Computed values

Task: estimate the r2SCAN result for trigonal Zr3CSbN (space group P-3m1, no. 164).
Answer: mean Bader charge (Zr) 1.73 e, mean Bader charge (C) -2.12 e, mean Bader charge (Sb) -1.09 e and mean Bader charge (N) -1.97 e

Task: estimate the r2SCAN result for hexagonal SiP2O7 (space group P6_3/m, no. 176).
Answer: mean Bader charge (Si) 3.39 e, mean Bader charge (P) 3.95 e and mean Bader charge (O) -1.61 e

Task: estimate the r2SCAN result for tetragonal CaZrRh (space group P4/nmm, no. 129).
Answer: electrons per atom (filled shells, Zr 4d) 3.1, band centre from the Fermi level (filled shells, Zr 4d) -2.23 eV, electrons per atom (filled shells, Rh 4d) 8.5 and band centre from the Fermi level (filled shells, Rh 4d) -2.82 eV

Q: What does r2SCAN shifted to the HSE06 gap give for BaCa(BO3)F (space group Cm)?
A: The refractive index at 589 nm (at 13° from c) is 1.66, the refractive index at 589 nm (at 12° from a) is 1.68 and the refractive index at 589 nm (along b) is 1.68.

Q: What does r2SCAN give for monoclinic La3Ni7Si4 (space group C2/m, no. 12)?
A: The nearest neighbours (Ni–Si) is 2.30 Å and the nearest neighbours (La–Ni) is 2.89 Å.

Q: What does r2SCAN give for orthorhombic Y4AuInO (space group Cmcm, no. 63)?
A: The nearest neighbours (Y–O) is 2.35 Å, the nearest neighbours (Y–Au) is 2.81 Å and the nearest neighbours (Y–In) is 3.01 Å.

Task: estimate the r2SCAN result for monoclinic CaAgSn2S4 (space group P2/m, no. 10).
Answer: colour CIELAB (L*) 61, colour CIELAB (a*) 2, colour CIELAB (b*) 2 and colour CIELAB (C*) 3

Q: What does r2SCAN + spin-orbit coupling give for monoclinic InGeF3 (space group Cm, no. 8)?
A: The valence spin splitting is 0.00 meV, the conduction spin splitting is 0.00 meV and the conduction spin splitting coefficient α is 0.09 eV Å.

Q: What does r2SCAN give for hexagonal Pd6Si2B (space group P-62m, no. 189)?
A: The interband ε2 (3 eV) is 13 and the interband ε2 (5 eV) is 7.2.

Task: estimate the r2SCAN result for Ba3AuIn3 (space group C2/m).
Answer: resistivity times mean free path along worst axis 103 ×10⁻¹⁶ Ω m²

Task: estimate the r2SCAN result for hexagonal Ba2SrGa2Al3 (space group P6_3/mmc, no. 194).
Answer: permittivity at 633 nm (ε1) 0.85 and permittivity at 633 nm (ε2) 21

Task: estimate the r2SCAN result for Ba4GeBi (space group C2/c).
Answer: net moment 0.15 μB per atom